Simulation summary

DFT-PBEsol gives Ag₄TeS₇ (space group P1) (under biaxial strain of +3.6% in the (001) plane) (remark: without LO-TO splitting) a highest optical phonon frequency at Γ of 410 cm^-1.